Computed values

## Sc₂Ti₂O₇ (Fd3̄m)
rSCAN results
remark: doubtful: it includes the strain energy of another functional's geometry
formation enthalpy: -3.55 eV per atom

## In₂SnGeSe₄ (P2/m)
SOGGA results
formation enthalpy: -0.35 eV per atom

## YCu₂Al₃ (P6/mmm)
PET-OMat-S (machine-learned potential) results
formation enthalpy: -0.44 eV per atom

## V₂AlB₂ (Cmmm)
MACE-MPA-0 (machine-learned potential) results
formation enthalpy: -0.67 eV per atom